Pd4Au in Immm, (001) surface, t_film = 13.9 Å by r2SCAN -> average nearest-neighbor distance 2.727 angstrom, slab thickness between the outermost nuclei 12.47 angstrom, minimum atomic pair distance r_min 2.705 angstrom
Co2Ag2Cu in C2/m by EAM (force field) -> incompressibility 135 GPa
Au4Ag5In, (100) film, about 7 Å thick (on the ordered crystal's own axes) by LDA -> workfunction 4.76 eV
SrAl12 in I4/mmm, V_{Sr}⁰, simulation box of 52 atoms by LDA -> N(E) within ~0.4 eV of E_F 0.419 states/eV per atom
NbOBr2, vanadium-for-Nb substitution in a sheet, 1 out of 8 by HSE06 -> energy of substitution 0.75 eV
double perovskite Ba2InSbO6, Ge_{In}, 1 out of 4 by PBEsol -> calculated largest energy gap near the Fermi level 0.285 eV, calculated energy gap between occupied and unoccupied states 0.000 eV
BaMgPdAl in R3m by r²SCAN+SOC -> N(E) within ~0.4 eV of E_F 0.675 states/eV per atom
CuAl2Se4 in P-42m by r2SCAN -> lattice parameter along the a axis 5.296 angstrom, cell parameter along the c axis 5.835 angstrom
MgAg2TiSe4 in I-4 by PBEsol -> heat of formation -0.66 eV atom⁻¹
Nb2Mo4IrAl in Pm, Ir_{Nb}⁰ (site 1 of 2), supercell size: 32 atoms, reference: pure elements by LDA (remark: doubtful: it includes the strain energy of another functional's geometry) -> defect formation energy -0.02 eV
HfTi5C2N4 in Pmm2 by HSE06 -> N(E) within ~0.4 eV of E_F 0.278 states/eV per atom
In2Ga4P5Sb in Cm, neutral In vacancy (next to 4 P), 36-atom cell by vdW-DF (remark: doubtful) -> net spin magnetisation per cell 0.472 μ_B, maximum local spin moment 0.108 μ_B
Au8MgIn15 in F-43m by r2SCAN (remark: doubtful) -> N(E) within ~0.4 eV of E_F 0.298 states/eV per atom
hexagonal close-packed Ba, (0001) surface, t_film = 14.2 Å by r2SCAN -> N(E) within ~0.2 eV of E_F 1.807 states/eV per atom
cubic ZnO2, Li_{Zn}, 1 out of 16 by r2SCAN -> energy of substitution -0.34 eV
Ag2SnGeTe4 in Fmm2 by PBEsol -> N(E) within ~0.4 eV of E_F 0.223 states/eV per atom
CoNi2Cu5 in R3m by PBEsol -> heat of formation 0.03 eV atom⁻¹
W in Pm-3n, Pt_{W} (12-fold site), 1 out of 32 by r2SCAN -> N(E) within ~0.4 eV of E_F 0.456 states/eV per atom
LaScO3 in P-6m2, V_{La}⁰, supercell size: 45 atoms, reference: pure elements by PBEsol -> defect formation energy 8.85 eV
LaTl5Te4 in C2/m, (100) surface, t_film = 9.9 Å by PBEsol -> E_vac − E_CBM 2.96 eV
Nb2Rh9Zn in P4/mmm, V_{Rh}⁰ (site 1 of 4), supercell size: 48 atoms, reference: pure elements by PET-OMat-S (machine-learned potential) -> defect formation energy 1.77 eV
BeCd2O3 in Cmc21, (110) surface, t_film = 10.0 Å by PBEsol -> valence band maximum below the vacuum level 5.51 eV
RbLi2F3 in I4/mmm, (100) surface, t_film = 3.8 Å by WC -> γ_surf 0.44 J/m²
BaVF6 in R-3m, (11-20) surface, 7.4 Å film by PBEsol+DMFT -> largest paramagnetic-state d-shell local moment at long times 1.006 μ_B, highest instantaneous on-site magnetic moment of the d electrons 1.408 μ_B, quasiparticle mass enhancement 3.453